Within r²SCAN with the RPA's correction, neutral Vac(Pt) in TaPt5Si (P4/mmm) is found to have an energy of a vacancy of Pt with the RPA's correction of 1.58 eV.